Calculated properties

With PET-OMAD-S (machine-learned potential), we obtain for tetragonal ZrTiSi (No. 129) a wavenumber of the lowest-lying optical phonon at the Brillouin zone centre (negative if imaginary) of 135.2 cm⁻¹.

With PBEsol+DMFT, we obtain for monoclinic Y₅TaNbO₁₂ (No. 5) a largest lasting magnetic moment of any d shell in the paramagnetic regime of 0.148 μ_B, a largest unscreened (instantaneous) d-shell local moment of 1.426 μ_B and a quasiparticle mass enhancement factor m*/m_b of 1.225.